Computed values

Mn2FeOF5 in Cm by r2SCAN+rVV10 -> magnetic moment per atom 0.6 Bohr magnetons per atom
BaLuCuSe3 in Cmcm, No. 63 by HSEsol -> magnetic moment per atom 0.0 Bohr magnetons per atom
orthorhombic LuFeO3 in Pnma, No. 62 by r²SCAN -> magnetic moment per atom 0.0 Bohr magnetons per atom [expt.: saturation moment per atom = 0.0108 μB (orthoferrite, in a saturating field, weak ferromagnetic moment of canted antiferromagnet)]
KCr3O4 in Pmmm, No. 47 by r2SCAN+U -> magnetic moment per atom 0.0 Bohr magnetons per atom